First-principles data

When CsEuScF7 (space group Cmcm, orthorhombic) is calculated with the free ion's multiplets, the free f ion's effective moment at 300 K is 3.1 μB. We ran the free ion's multiplets on Sm3YS4 (space group Pm-3m, cubic) and found that its free f ion's effective moment at 300 K is 1.6 μB. We ran the free ion's multiplets on Ba3Sm4O9 (space group R3, rhombohedral) and found that its free f ion's effective moment at 300 K is 1.6 μB.